DFT results

CuIr$_{2}$Sr$_{2}$Si$_{3}$ (Amm2), neutral oxygen interstitial defect (O$_{i}$), 32 atoms per supercell, pure elements as reference
functional: HSE06
remark: doubtful: it includes the strain energy of another functional's geometry
defect formation energy: -3.21 eV

Zr$_{2}$O (P$\bar{3}$1m), neutral oxygen self-interstitial (O$_{i}$), 27-atom supercell, Zr-rich conditions
functional: PET-OMat-S (machine-learned potential)
defect formation energy: 0.90 eV

Cu$_{6}$Pd (R$\bar{3}$m), neutral palladium vacancy defect (Vac$_{Pd}$), 28-atom supercell, Cu-rich conditions
functional: r²SCAN
defect formation energy: 1.10 eV

Al$_{3}$Ga$_{4}$As$_{7}$ (Imm2), neutral aluminum-on-gallium antisite (Al$_{Ga}$) (site 1 of 4), 28 atoms per supercell, pure elements as reference
functional: LDA
remark: doubtful: it includes the strain energy of another functional's geometry
defect formation energy: -0.35 eV

VTi$_{10}$Sb$_{5}$ (C2), neutral antimony vacancy defect (Va$_{Sb}$) (next to 8 Ti and 2 V), 32 atoms per supercell, pure elements as reference
functional: r²SCAN
defect formation energy: 4.23 eV

PtHfS$_{2}$Se$_{2}$ (P$\bar{3}$m1), neutral hafnium-on-platinum antisite (Hf$_{Pt}$), 24 atoms per supercell, pure elements as reference
functional: r2SCAN+rVV10
defect formation energy: -2.55 eV

Ag$_{2}$Ba$_{2}$Se$_{3}$ (P$\bar{1}$), neutral silver vacancy defect (Vac$_{Ag}$) (site 2 of 2), 28 atoms per supercell, pure elements as reference
functional: HSE06
remark: doubtful: it includes the strain energy of another functional's geometry
defect formation energy: 1.36 eV

CdZn6Se7 (R3m), neutral Se vacancy (site 6 of 7), 42-atom cell, from the pure elements
functional: r²SCAN
defect formation energy: 3.85 eV

Zn$_{2}$CdO$_{3}$ (Pm), neutral oxygen vacancy defect (Vac$_{O}$) (site 1 of 6), 24 atoms per supercell, pure elements as reference
functional: mBEEF
remark: doubtful: it includes the strain energy of another functional's geometry
defect formation energy: 2.85 eV

Zn$_{2}$CdMgO$_{4}$ (Cmmm), neutral cadmium vacancy defect (Vac$_{Cd}$), 32 atoms per supercell, pure elements as reference
functional: r2SCAN+D4
defect formation energy: 4.49 eV

BiLuSr$_{2}$O$_{6}$ (C2/m), neutral strontium self-interstitial (Sr$_{i}$), 30 atoms per supercell, pure elements as reference
functional: r²SCAN
remark: doubtful
defect formation energy: 1.34 eV

LaKGeSe$_{4}$ (P2$_{1}$), neutral lanthanum vacancy defect (Vac$_{La}$), 28 atoms per supercell, pure elements as reference
functional: rev-vdW-DF2
remark: doubtful: it includes the strain energy of another functional's geometry
defect formation energy: 7.52 eV

Ru3CuAl6 (Amm2), neutral Al vacancy (site 3 of 6), 30-atom cell, from the pure elements
functional: AM05
remark: doubtful: it includes the strain energy of another functional's geometry
defect formation energy: 2.48 eV

IrIn8O8 (I4/mmm), neutral Ir-on-In antisite (site 1 of 2), 34-atom cell, from the pure elements
functional: r²SCAN
remark: doubtful
defect formation energy: 4.47 eV

SnGeO2 (P4/nmm), neutral Sn interstitial, 32-atom cell, from the pure elements
functional: r2SCAN+rVV10
defect formation energy: 4.90 eV

TaWCN (P-6m2), neutral W vacancy (next to 6 C), 32-atom cell, from the pure elements
functional: HSE06
remark: doubtful: it includes the strain energy of another functional's geometry
defect formation energy: 7.25 eV